Calculated properties

Al(Me-amd)Cl adsorbed on Al-terminated NiAl(100), Me-amd: N,N'-dimethylacetamidinate by rev-vdW-DF2 → shortest Al_ads–Al_surf distance 2.50 Å, nearest-neighbour N_ads–Al_surf distance 1.99 Å, nearest-neighbour C_ads–Al_surf distance 2.04 Å, d(Al–N) in the adsorbate 1.96 Å, maximum C-N bond length within the adsorbate 1.56 Å, d(Al–C) in the adsorbate 2.51 Å
Al(C2H5)2(dmap) adsorbed on Al-terminated Ni2Al3(10-11), dmap: 1-dimethylamino-2-propoxide by rev-vdW-DF2 → shortest Al_ads–Al_surf distance 2.77 Å, nearest-neighbour O_ads–Al_surf distance 1.87 Å, nearest-neighbour N_ads–Al_surf distance 2.27 Å, d(Al–C) in the adsorbate 2.01 Å, d_max(C-C) within the adsorbate 1.54 Å, d(Al–O) in the adsorbate 1.92 Å